Calculated properties

At the harmonic transition-state theory on optB88-vdW//rev-vdW-DF2 level, the surface step HI* + F* → HF* + I* on an Mo(110) slab carrying 10.7 preadsorbed F atoms per nm² (lateral cell area: 1.12 nm²) (remark: the same calculation in rev-vdW-DF2 missed its lab check on clean surfaces' barriers; an adsorbed state may be short-lived; the layer rearranges into a higher form than its reference, and a lower one may exist; the layer has a lower arrangement that the search missed) shows a log10 k_fwd (s⁻¹ per site, unit coverages) at 200 °C of 9.7, a log10 k_fwd (s⁻¹ per site, unit coverages) at 300 °C of 10.2, a log10 k_fwd (s⁻¹ per site, unit coverages) at 400 °C of 10.5 and a log10 kb (s⁻¹ per site, unit coverages) at 300 °C of 3.4.

According to harmonic transition-state theory on rev-vdW-DF2, cyclo[C(CH2CH3)(O)CHCCHCH]* → cyclo[C(CH2CH3)(O)CHCCCH]* + H* on Ir(100) (remark: this method missed its lab check on barriers) has a log10 kf(200 °C) in s⁻¹ of 9.2, a log10 kf(300 °C) in s⁻¹ of 9.9, a log10 kf(400 °C) in s⁻¹ of 10.4 and a log10 kb (s⁻¹ per site, unit coverages) at 300 °C of 8.0.

According to harmonic transition-state theory on optB88-vdW//rev-vdW-DF2, the reaction CH3CH(CH3)OH* → CH3C(CH3)OH* + H* on Rh(111) precovered with 9.9 F per nm² (1.01 nm² cell) (remark: the same calculation in rev-vdW-DF2 missed its lab check on clean surfaces' barriers; the barrier may be too high, as the path starts above the reactants' lowest state; only an estimate, as no saddle converged; may be too fast, as any rise to the separated fragments isn't counted) has a log10 kf(200 °C) in s⁻¹ of 1.0, a log10 kf(300 °C) in s⁻¹ of 3.1 and a log10 kf(400 °C) in s⁻¹ of 4.6.

According to harmonic transition-state theory on rev-vdW-DF2, the reaction HCHO* → CH2* + O* on Ru(0001) precovered with 1.9 (MeCp) per nm² (1.59 nm² cell) (remark: this method missed its lab check on clean surfaces' barriers) has a log10 kf(200 °C) in s⁻¹ of 3.9, a log10 kf(300 °C) in s⁻¹ of 5.5, a log10 kf(400 °C) in s⁻¹ of 6.7 and a log10 kb (s⁻¹ per site, unit coverages) at 300 °C of -3.0.